HSE06 predicts that Bi5O9Sr in P1 has a calculated band gap of 1.57 eV.

rev-vdW-DF2 gives F40NbSb7 in P-1 a formation energy of -2.33 eV per atom.

the study of doping limits (r2SCAN, against HSE06's band edges) predicts that CuZn2GaS4 in I-42m has a n-type doping limit below the conduction-band bottom of 0.84 eV and a p-type doping limit above the valence-band top of 0.37 eV.

r2SCAN gives the (1 1 0) strontium peroxide surface in Immm a surface energy of 0.51 J/m².

the study of a defect in DD-RSH-CAM (with r2SCAN's lattice and size correction) gives interstitial F in pyrochlore Sc2Si2O7 in Fd-3m a defect's donor level by DD-RSH-CAM, below the conduction-band bottom of 4.36 eV, a defect's acceptor level by DD-RSH-CAM, above the valence-band top of 2.86 eV and a defect's deepest level by DD-RSH-CAM, from the nearer band edge of 2.86 eV.

r2SCAN predicts that the (111) surface of Ce2Nd2O7 in Fd-3m (remark: may be polar) has a surface energy of 1.06 J/m².

r2SCAN gives RuW31 in Fm-3m a shear modulus of 156 GPa and a Young's modulus of 402 GPa.

r2SCAN predicts that a Cl interstitial in Fe15Ir in Pm-3m has a binding energy of one added Cl atom of -3.87 eV, a volume that one added Cl atom takes up of 24.1 Å³ and a change of the cell's net moment with one Cl atom added of 1.21 μB.

r2SCAN gives U4Ni2C5 in Pmmm a density of 12.49 g/cm³, an energy above competing phases of 30 meV/atom, a cohesive energy of 6.54 eV/atom and a states at Fermi level of 0.60 per eV per atom.

r2SCAN+rVV10 gives LiTeBr4 in Cccm an energy above competing phases of 47 meV/atom, a cohesive energy of 2.47 eV/atom and a states at Fermi level of 0.13 per eV per atom.

r2SCAN gives BaGeSi3O9 in P-6c2 a formation energy of -2.87 eV per atom.

r2SCAN predicts that the (1 1 2) Ga2LaPd2 surface in P4/nmm (remark: on (112), S next to La, H to La and Pd) has a barrier to splitting adsorbed H2S in r2SCAN of 0.08 eV and a transition-state energy for splitting H2S in r2SCAN of -0.61 eV.